Calculated properties

r2SCAN+rVV10 gives the band of the bend of OH bonded to Ru and Si (mixed with the rock of CH3 bonded to C; one mode per cell) at the reacting site after the step O-H* + Ru(EtCp)(dmpd) → O-Ru(dmpd)* + EtCpH (dmpd = 2,4-dimethylpentadienyl) on hydroxylated α-cristobalite SiO$_2$(101) (single silanols, 4.9 OH/nm²) (in-plane cell area of 1.6 nm²) (remark: not checked against measurements; the product may have lower forms) an infrared intensity (per cell, field normal to the surface) of 0.1 km/mol.